Simulation summary

Task: estimate the HISS result for the Cᵢ–Nᵢ center in silicon-I (N↑ − N↓ equivalent to 1 μB at q = 0 and 0 μB at q = -1) (remark: such values missed their lab check).
Answer: Franck–Condon relaxation energy in charge state 0 after a vertical transition from charge state -1 0.12 eV, dimensionless Huang–Rhys coupling constant S for the defect relaxing in charge state 0 from its charge -1 geometry 3.0, 1D effective phonon energy ħΩ, charge 0, 0/-1 CCD 41 meV, Franck–Condon relaxation energy in charge state -1 after a vertical transition from charge state 0 0.12 eV, dimensionless Huang–Rhys coupling constant S for the defect relaxing in charge state -1 from its charge 0 geometry 2.9 and 1D effective phonon energy ħΩ, charge -1, 0/-1 CCD 43 meV

Task: estimate the r2SCAN on HSE06 geometries result for the Ca_Hf–W_Hf center in baddeleyite-type hafnia (charge -1, spin 1/2, about C1 symmetry, nucleus: O with 1 W at 1.91 Å, 1 Hf at 2.03 Å and 1 Ca at 2.22 Å, 1.91 Å from the atom with the most spin) (remark: in a test radical the isotropic part was over 25% off the all-electron value).
Answer: a_iso(¹⁷O) -0.24 MHz and A_dip(¹⁷O) (A∥ = A_iso + 2A_dip) -4.03 MHz